First-principles data

Q: What does PBEsol+DMFT give for In₂Ga₂TiN₅ (R3m, #160) (at the lattice parameters of In₂Ga₂AlN₅)?
A: The calculated electronic band gap is 0.00 eV.

Task: estimate the r2SCAN result for Mg6NiPtPd4 (I4/mmm) (-1.6% uniaxial strain along [001]).
Answer: calculated electronic band gap 0.00 eV

Task: estimate the AM05 result for ScZrTe (P4/nmm, #129).
Answer: calculated electronic band gap 0.00 eV

Q: What does revM06 give for Cd2SeS (P-4m2)?
A: The calculated electronic band gap is 3.04 eV.

Task: estimate the HSE06 result for Sr4SnSi2GeO12 (P1).
Answer: calculated electronic band gap 4.54 eV

Q: What does PBE0+SOC give for NaIn₂I₃ (Immm, #71) ((010) plane strained biaxially by -1.5%)?
A: The calculated electronic band gap is 2.58 eV.

Q: What does mBEEF give for ScIrGa (P6̄m2, #187)?
A: The calculated electronic band gap is 0.00 eV.

Task: estimate the PBEsol result for Nd2CuO4-type La₂PdO₄ (at the lattice parameters of La₂CuO₄).
Answer: calculated electronic band gap 0.00 eV

Q: What does HSE06 give for InAuSb₂ (P3m1, #156)?
A: The calculated electronic band gap is 0.00 eV.

Q: What does rMS-RPBEl give for ScMnNiPt (F-43m)?
A: The calculated electronic band gap is 0.00 eV.

Q: What does OFR2 give for PbAl2SnO6 (Amm2)?
A: The calculated electronic band gap is 1.38 eV.

Q: What does rVV10 give for NbSn₃S₂Se₆ (P3m1, #156) (remark: doubtful: it relaxed to a cell whose proportions differ from the given one's by over 8%)?
A: The calculated electronic band gap is 0.00 eV.

Q: What does PBEsol+SOC give for CoNiTe₂O₂ (P4mm, #99) ((001) plane strained biaxially by -2.4%)?
A: The calculated electronic band gap is 0.00 eV.

Task: estimate the HSE06 result for SrIn₂SnO₆ (R3, #146).
Answer: calculated electronic band gap 3.02 eV

Task: estimate the LDA (VWN) result for InGa₂ (Fd3̄m, #227) (at the lattice parameters of MgGa₂).
Answer: calculated electronic band gap 0.00 eV

In experiments on CuNiO2 (phase not stated), the band gap is 2.4 eV (sol-gel film, grain size 115 nm).
Task: estimate the HSE06 result for CuNiO₂ (C2/m, #12) ((001) plane strained biaxially by +1%, remaining dimensions unchanged) (remark: doubtful).
Answer: calculated electronic band gap 2.41 eV